| Compound | Space group | Method | Formation enthalpy [eV per atom] |
|---|---|---|---|
| Pt2AuSn6 | P-31m | DFT-r2SCAN | -0.3 |
| Y4AlS3 | Cmmm | DFT-r2SCAN | -1.8 |
| C4H4N6O2 | P21/c | r2SCAN+rVV10 | -0.2 |
| La3Mg3Pt2Cu | P-62m | DFT-r2SCAN | -0.7 |
| Nb6Mo5Mn | Immm | DFT-r2SCAN | -0.1 |
| Sc6MgPt5 | Immm | DFT-r2SCAN | -1.1 |
| La2Ir2CuSi3 | Amm2 | DFT-r2SCAN | -1.0 |
| YIrBi | P-62m | DFT-r2SCAN | -0.7 |
| SrRhAl4Si2 | P4/mmm | DFT-r2SCAN | -0.6 |
| ScZr3Ir4 | Pmmm | DFT-r2SCAN | -0.9 |
| AcMn2PaO8 | I-4 | r2SCAN+U | -2.7 |
| Tl3Th2PuTe6 | C2/m | r2SCAN+rVV10 | -1.0 |